First-principles data

crystal & system & functional & remark & energy change on adsorption of the intact molecule (negative if bound) [eV] \\
\hline
clean (100) surface of TiN & (1,3-cyclohexadiene)(p-cymene)ruthenium adsorbed on a full inhibitor layer of aniline (bound by aniline → C6H6N* + ½ H2; 4.5 per nm²), less one molecule per cell,, A = 1.78 nm² per cell & optB88-vdW//r²SCAN+rVV10 & not checked against measurements; its electronic state is in doubt & -1.17 \\
bare Ru(0001) & bis(ethylcyclopentadienyl)ruthenium adsorbed on a full inhibitor layer of 1-hexene (bound by BuCHCH2 → C6H11* + ½ H2; 4.4 per nm²), 1.57 nm² cell & rev-vdW-DF2//r²SCAN+rVV10 & not checked against measurements & -0.70 \\
amorphous SiO2 surface with an OH density of 4.1 nm⁻² & dicarbonyl(cyclopentadienyl)cobalt adsorbed on a full inhibitor layer of acetic acid (bound by AcOH + OH* → C2H3O2* + H2O; 3.4 per nm²), A = 1.45 nm² per cell & ωB97M-V//r²SCAN+rVV10 & not checked against measurements; one patch of a glass that a learned potential made; the slab has a lower form & -0.72 \\
bare Co(0001) & tetrakis(dimethylamido)hafnium adsorbed on a full inhibitor layer of butylphosphonic acid (bound by BuPO3H2 → PC4H10O3* + ½ H2; 5.4 per nm²), less one molecule per cell,, 1.47 nm² cell & optB88-vdW//r²SCAN+rVV10 & not checked against measurements & -0.96 \\
bare W-terminated WC(0001) & tetrakis(dimethylamido)hafnium adsorbed on a full inhibitor layer of aniline (bound by aniline → C6H6N* + ½ H2; 3.4 per nm²), A = 0.88 nm² per cell & rev-vdW-DF2//r²SCAN+rVV10 & not checked against measurements; crowded by its periodic images; the layer has a lower form & -0.86 \\
amorphous HfO2 surface with an OH density of 6.7 nm⁻² & ZrCl4 adsorbed on a full inhibitor layer of aniline (bound by aniline + OH* → C6H6N* + H2O; 4.2 per nm²), less one molecule per cell,, A = 1.19 nm² per cell & r²SCAN+rVV10 & not checked against measurements; includes a rearrangement of the surface; one patch of a glass that a learned potential made & -1.70 \\
amorphous Al2O3 with 7.2 OH per nm² & MoO2Cl2 adsorbed on a full inhibitor layer of pinacolborane (bound by HBpin + H* → BC6H12O2* + H2; 2.7 per nm²), less one molecule per cell,, 1.11 nm² cell & r²SCAN+rVV10 & not checked against measurements; includes a rearrangement of the surface; one patch of a glass that a learned potential made; the slab has a lower form & -1.48 \\
clean molybdenum (110) surface & (tert-butylimido)tris(dimethylamido)tantalum adsorbed on a full inhibitor layer of aniline (bound by aniline → C6H6N* + ½ H2; 2.6 per nm²), A = 1.54 nm² per cell & optB88-vdW//r²SCAN+rVV10 & not checked against measurements & -1.12 \\
clean copper (100) surface & tricarbonyl(trimethylenemethane)ruthenium adsorbed on a full inhibitor layer of butanethiol (bound by BuSH → C4H9S* + ½ H2; 5.9 per nm²), A = 1.01 nm² per cell & r²SCAN+rVV10 & not checked against measurements & -0.38 \\
clean tungsten (110) surface & HfCl4 adsorbed on a full inhibitor layer of (3-aminopropyl)triethoxysilane (bound by APTES → SiC7H18NO2* + C2H5O*; 1.3 per nm²), A = 1.48 nm² per cell & rev-vdW-DF2//r²SCAN+rVV10 & not checked against measurements; the adsorbed precursor has a lower state, perhaps behind a barrier; the reference layer relaxed to a lower form & -0.45 \\
clean platinum (111) surface & tricarbonyl(trimethylenemethane)ruthenium adsorbed on a full inhibitor layer of butylphosphonic acid (bound by BuPO3H2 → PC4H10O3* + ½ H2; 4.8 per nm²), less one molecule per cell,, A = 1.67 nm² per cell & r²SCAN+rVV10 & not checked against measurements; the reference layer relaxed to a lower form & -0.77 \\
clean iridium (111) surface & MoO2Cl2 adsorbed on a full inhibitor layer of aniline (bound by aniline → aniline*; 1.3 per nm²), A = 1.59 nm² per cell & optB88-vdW//r²SCAN+rVV10 & not checked against measurements & -2.33 \\
θ-TaN(0001) (full NH layer at the lattice positions of the next N) & tetrakis(dimethylamido)hafnium adsorbed, A = 0.89 nm² per cell & optB88-vdW//r²SCAN+rVV10 & not checked against measurements; a structure isn't fully relaxed; its electronic state is in doubt & -1.12 \\
a-TiO2 (4.1 OH/nm²) bearing O-MoH(C5H5)2* formed by O-H* + Cp2MoH2 → O-MoH(C5H5)2* + H2 & H2 adsorbed, A = 1.46 nm² per cell & rev-vdW-DF2//r²SCAN+rVV10 & not checked against measurements; one patch of a glass that a learned potential made & -0.10 \\
amorphous Si3N4 with 4.3 F and 4.3 NH per nm² & (1-ethyl-1,4-cyclohexadiene)(ethylbenzene)ruthenium adsorbed, 1.16 nm² cell & HSE06-D3(BJ)//r²SCAN+rVV10 & not checked against measurements; crowded by its periodic images; one patch of a glass that a learned potential made; the slab has a lower form & -1.11 \\
amorphous WO3 with 4.1 OH per nm² (a model of tungsten's native oxide), carrying the product of O-H* + RuCpEt(CO)2 → O-Ru(C5H5)(CO)2* + C2H6 & H2 adsorbed, A = 1.46 nm² per cell & r²SCAN+rVV10 & not checked against measurements; one patch of a glass that a learned potential made; the precursor's own reaction is doubtful & -0.10 \\
hydroxylated monoclinic ZrO2(-111), with 4.5 bridging OH per nm², carrying the product of O-H* + Ru(PhEt)(Et-chd) → O-Ru(PhEt)(Et-chd·H)* & H2 adsorbed, A = 1.33 nm² per cell & HSE06-D3(BJ)//r²SCAN+rVV10 & not checked against measurements & -0.23 \\
rutile SnO2(110) terminated by 4.7 terminal and 4.7 bridging OH groups per nm² & tricarbonyl(trimethylenemethane)ruthenium adsorbed, A = 1.29 nm² per cell & optB88-vdW//r²SCAN+rVV10 & not checked against measurements; sensitive to the slab's thickness & -0.64 \\
hydroxylated hexagonal La2O3(0001), with 10.0 OH per nm² & Mo(CO)6 adsorbed, 1.20 nm² cell & HSE06-D3(BJ)//r²SCAN+rVV10 & not checked against measurements; a lower, reacted state exists; the slab has a lower form; the surface has many forms, and lower ones may exist & -0.71 \\
bare (010) surface plane of NiSi (Pnma indexing, shortest cell edge along b) & tetrakis(dimethylamido)hafnium adsorbed, A = 1.13 nm² per cell & rev-vdW-DF2//r²SCAN+rVV10 & not checked against measurements; crowded by its periodic images; the slab has a lower form & -3.04 \\